* BaZrPd2Sb2 in P-3m1: DFT (PBEsol) heat of formation -0.91 eV/atom
* CsMnF4 in P4/n: DFT (r2SCAN) heat of formation -3.03 eV/atom
* monoclinic C₃Ge₂Si₄Sn in Cm, #8: DFT (PBEsol) heat of formation 0.26 eV/atom
* tetragonal GeIr₂LaP in P4/nmm, #129: PET-OMat-S (machine-learned potential) heat of formation -0.90 eV/atom
* Zr6Sc2Si in Immm: MS-B86bl (remark: doubtful: it includes the strain energy of another functional's geometry) heat of formation -0.13 eV/atom
* monoclinic AsBaF in C2/m, #12: hybrid DFT (HSE06) (remark: doubtful: it includes the strain energy of another functional's geometry) heat of formation -2.38 eV/atom
* orthorhombic Al₈Co₃Cu₄Rh in Imm2, #44: PET-OMat-S (machine-learned potential) heat of formation -0.45 eV/atom
* tetragonal Fe₄NiPt₃ in I4/mmm, #139: MACE-MPA-0 (machine-learned potential) heat of formation -0.18 eV/atom
* α-ruthenium(III) iodide in R-3, #148: PET-OMAD-S (machine-learned potential) (remark: doubtful: it includes the strain energy of another functional's geometry) heat of formation -0.24 eV/atom; vs experiment: RuI3 (phase not stated): formation enthalpy -65.7 kJ/mol, or -0.17 eV/atom (298 K)
* monoclinic C₃HfN₂Y₄ in Cm, #8: DFT (PBEsol) heat of formation -0.90 eV/atom
* orthorhombic Ga₅Ge in Cmmm, #65: DFT (PBEsol) heat of formation 0.06 eV/atom
* orthorhombic FeGaV₂ in Ama2, #40: DFT (LDA) (remark: doubtful: it includes the strain energy of another functional's geometry) heat of formation -0.28 eV/atom
* rhombohedral Fe₇V₆ in R-3m, #166: DFT (PBEsol) (remark: doubtful) heat of formation -0.16 eV/atom
* tetragonal Cs₂Se₄TlV in I-42m, #121: MACE-MPA-0 (machine-learned potential) heat of formation -0.90 eV/atom
* orthorhombic Cu₂GeSeTe₂ in Imm2, #44: rVV10 (remark: doubtful: it includes the strain energy of another functional's geometry) heat of formation -0.10 eV/atom
* Li2CuSn2 in I41/amd: hybrid DFT (HSE06) (remark: doubtful: it includes the strain energy of another functional's geometry) heat of formation -0.33 eV/atom
* monoclinic Ir₂La₂NiRu in C2/m, #12: DFT (PBEsol) heat of formation -0.48 eV/atom
* monoclinic HgMg₂Se₃ in Cc, #9: hybrid DFT (HSE06) heat of formation -1.04 eV/atom
* beta-strontium orthosilicate: PBEsol+D3(BJ) (remark: doubtful: it includes the strain energy of another functional's geometry) heat of formation -3.31 eV/atom; vs experiment: formation enthalpy -2329 kJ/mol, or -3.448 eV/atom (monoclinic)
* Rb6Tl3AsP2 in C2: DFT (r2SCAN) heat of formation -0.35 eV/atom
* trigonal CoCuIn₃ in P3m1, #156: SevenNet-0 (machine-learned potential) heat of formation 0.03 eV/atom
* orthorhombic Ge₈Sc₃Y in C222, #21: MACE-MPA-0 (machine-learned potential) heat of formation -0.37 eV/atom
* hexagonal Mg₂PtSn in P6₃/mmc, #194: rMS-RPBEl (remark: doubtful: it includes the strain energy of another functional's geometry) heat of formation -0.60 eV/atom
* monoclinic Ca₄CuIr in C2/c, #15: DFT (PBEsol) heat of formation -0.18 eV/atom